Simulation summary

Crystal & Symmetry & System & Theory & Remark & Result \\
\hline
orthorhombic TiPdSi & #62 & Ga$_\text{Si}$, site fraction 1/16 & r2SCAN meta-GGA & - & lattice constant a 6.337 Å; lattice constant b 3.768 Å; lattice constant c 7.411 Å; mean distance from the doped site to its 9 nearest neighbours 2.614 Å; change in volume per atom 0.345 % \\
trigonal HfSTe & #156 & sheet, 3-layer & rVV10 & - & work function 4.75 eV \\
cubic HfFe$_{5}$ & #216 & - & r2SCAN meta-GGA & - & lattice constant a 6.838 Å; density 9.508 g/cm³; mean distance to the nearest neighbour 2.551 Å; mean distance from Fe to its 6 nearest neighbours 2.501 Å \\
hexagonal Ca$_{2}$Au$_{3}$Bi & #191 & Zr$_\text{Ca}$ (next to 12 Au and 2 Ca), site fraction 1/12 & DFT (PBEsol) & doubtful & density of states within about 0.4 eV of the Fermi level 0.358 states/eV per atom \\